[optPBE-vdW] tetragonal strontium aluminum niobate (Sr₂AlNbO₆) [I4/m] (remark: doubtful): minimum optical phonon frequency ω_min at the Γ point (imaginary modes negative) = 21.23 1/cm
[SOGGA11] FeSi-type ruthenium monosilicide [P2₁3]: minimum optical phonon frequency ω_min at the Γ point (imaginary modes negative) = 167.5 1/cm
[DFT (LDA)] monoclinic SiSeH₂ [Cm], constrained to the SiSH₂ lattice: minimum optical phonon frequency ω_min at the Γ point (imaginary modes negative) = 140.1 1/cm
[DFT-r2SCAN] orthorhombic nickel monosilicide (NiSi) [Pmmn], [001]–[010] shear strain: +3.38%: minimum optical phonon frequency ω_min at the Γ point (imaginary modes negative) = 186.9 1/cm